Simulation summary

We ran rev-vdW-DF2//r2SCAN+rVV10 on methoxo(methyl)bis(methylcyclopentadienyl)hafnium adsorbed on bare TiN(100) surface (A = 1.16 nm² per cell) (remark: not checked against measurements) and found that its adsorption energy of the intact molecule, negative when bound is -1.05 eV.
When H2 adsorbed on a full inhibitor layer of acetic acid (bound by AcOH + OH* → C2H3O2* + H2O; 0.7 per nm²) on methylated a-SiO₂ representing SiOCH, with surface densities of 2.8 nm⁻² for Si-CH₃ and 1.4 nm⁻² for OH (A = 1.45 nm² per cell) is calculated with ωB97M-V//r2SCAN+rVV10 (remark: r2SCAN+rVV10 missed its lab check on layers' densities and losses; one patch of a glass that a learned potential made; the slab may have a lower form), the adsorption energy of the intact molecule, negative when bound is -0.09 eV.
When H2 adsorbed on a full inhibitor layer of aniline (bound by aniline + OH* → C6H6N* + H2O; 2.7 per nm²) on amorphous TiO₂ with 4.1 OH/nm² (A = 1.46 nm² per cell) is calculated with r2SCAN+rVV10 (remark: this method missed its lab check on layers' densities and losses; one patch of a glass that a learned potential made), the adsorption energy of the intact molecule, negative when bound is -0.15 eV.
When MoO2Cl2 adsorbed on a full inhibitor layer of acetylacetone (enol) (bound by Hacac + OH* → C5H7O2* + H2O; 3.6 per nm²), less one molecule per cell, on amorphous Al₂O₃ with 7.2 OH/nm² (A = 1.11 nm² per cell) is calculated with HSE06-D3(BJ)//r2SCAN+rVV10 (remark: not checked against measurements; it binds more strongly between the inhibitors; one patch of a glass that a learned potential made; the slab has a lower form), the adsorption energy of the intact molecule, negative when bound is -0.47 eV.
When AsH3 adsorbed on H-terminated Si(110) (one H per top-layer Si atom) (A = 1.25 nm² per cell) is calculated with HSE06-D3(BJ)//r2SCAN+rVV10 (remark: not checked against measurements), the adsorption energy of the intact molecule, negative when bound is -0.23 eV.
We ran optB88-vdW//r2SCAN+rVV10 on thiophene adsorbed on bare Ru(0001) (1.01 nm² cell) (remark: not checked against measurements) and found that its adsorption energy of the intact molecule, negative when bound is -2.44 eV.
We ran r2SCAN+rVV10 on WF6 adsorbed on bare Mo(110) (1.12 nm² cell) (remark: the adsorbed molecule has a nearly broken bond) and found that its adsorption energy of the intact molecule, negative when bound is -2.85 eV.
We ran HSE06-D3(BJ)//r2SCAN+rVV10 on H2O adsorbed on a full inhibitor layer of hexafluoroacetylacetone (enol) (bound by Hhfac + OH* → C5HO2F6* + H2O; 2.5 per nm²) on amorphous HfO₂ with 6.7 OH/nm² (A = 1.19 nm² per cell) (remark: r2SCAN+rVV10 missed its lab check on layers' densities and losses; one patch of a glass that a learned potential made) and found that its adsorption energy of the intact molecule, negative when bound is -0.73 eV.
We ran r2SCAN+rVV10 on H2 adsorbed on a full inhibitor layer of bis(dimethylamino)dimethylsilane (bound by SiMe2(NMe2)2 + H* → SiC4H12N* + C2H7N; 3.1 per nm²) on amorphous Ta₂O₅ with 4.7 OH/nm² (A = 1.27 nm² per cell) (remark: this method missed its lab check on layers' densities and losses; one patch of a glass that a learned potential made; the slab has a lower form) and found that its adsorption energy of the intact molecule, negative when bound is -0.03 eV.
When (ethylcyclopentadienyl)(pyrrolyl)ruthenium adsorbed on hydroxylated monoclinic ZrO2(-111), with 4.5 bridging OH per nm² (1.33 nm² cell) is calculated with r2SCAN+rVV10 (remark: not checked against measurements), the adsorption energy of the intact molecule, negative when bound is -1.67 eV.
When H2O adsorbed on a full inhibitor layer of aniline (bound by aniline + OH* → C6H6N* + H2O; 2.7 per nm²) on amorphous MoO₃, OH coverage 4.1 nm⁻² (native MoOx model) (A = 1.46 nm² per cell) is calculated with r2SCAN+rVV10 (remark: this method missed its lab check on layers' densities and losses; one patch of a glass that a learned potential made), the adsorption energy of the intact molecule, negative when bound is -0.63 eV.
We ran optB88-vdW//r2SCAN+rVV10 on HfCl4 adsorbed on a full inhibitor layer of p-toluidine (bound by toluidine → C7H8N* + ½ H2; 2.0 per nm²) on clean W(110) (A = 1.48 nm² per cell) (remark: not checked against measurements) and found that its adsorption energy of the intact molecule, negative when bound is -1.32 eV.
When (cyclopentadienyl)tris(dimethylamido)hafnium adsorbed on a full inhibitor layer of trichloro(propyl)silane (bound by Si(nPr)Cl3 → SiC3H7Cl2* + Cl*; 2.0 per nm²), less one molecule per cell, on clean Cu(111) (A = 1.48 nm² per cell) is calculated with optB88-vdW//r2SCAN+rVV10 (remark: not checked against measurements; the inhibitors move aside, over an unknown barrier), the adsorption energy of the intact molecule, negative when bound is -1.68 eV.
When tetrakis(dimethylamido)molybdenum adsorbed on clean Pt(111) (A = 1.07 nm² per cell) is calculated with r2SCAN+rVV10 (remark: its electronic state is in doubt), the adsorption energy of the intact molecule, negative when bound is -4.33 eV.
When MoOF4 adsorbed on amorphous WO₃ slab with a surface OH density of 4.1 per nm², modeling the native oxide on tungsten (A = 1.46 nm² per cell) is calculated with optB88-vdW//r2SCAN+rVV10 (remark: not checked against measurements; one patch of a glass that a learned potential made), the adsorption energy of the intact molecule, negative when bound is -0.99 eV.
We ran optB88-vdW//r2SCAN+rVV10 on RuO4 adsorbed on a full inhibitor layer of acetic acid (bound by AcOH + NH2* → C2H3O2* + NH3; 4.3 per nm²), less one molecule per cell, on a-Si₃N₄ slab terminated by NH₂ (4.3 nm⁻²) and NH (4.3 nm⁻²) (A = 1.16 nm² per cell) (remark: not checked against measurements; one patch of a glass that a learned potential made; the slab has a lower form) and found that its adsorption energy of the intact molecule, negative when bound is -0.75 eV.